PBEsol on HSE06 geometries predicts that a Si vacancy (charge +1; spin moment 1 μB; 3.8 Å into the 4H-SiC from the interface; nearest its centre are C at 0.5 Å, C at 1.7 Å and C at 1.7 Å) in a stack of SiO₂/4H-SiC(11-20) interface (remark: atoms' shifts narrowly missed their lab check; one small model of the interface; atoms move off their sites) has a defect-induced C 1s core-level binding-energy shift without final-state effects, for an individual atom 0.5 Å from the defect centre of 2.81 eV, a defect-induced C 1s BE shift without final-state effects (mean of 2 atoms 1.7 Å from the defect center, lower signed value of the 2 site types there) of 1.08 eV, a defect-induced C 1s core-level binding energy shift (initial-state approximation, single atom at 1.7 Å from the defect centre, higher-valued of 2 groups there) of 1.20 eV, a defect-induced Si 2p core-level binding-energy shift without final-state effects, for an individual atom 2.9 Å from the defect centre of 0.37 eV, a defect-induced ΔE_B(Si 2p) (initial state, averaged over 5 atoms 3.0 Å from the defect center) of 0.43 eV and a defect-induced Si 2p BE shift without final-state effects (mean of 2 atoms 3.1 Å from the defect center, lower signed value of the 2 site types there) of 0.33 eV.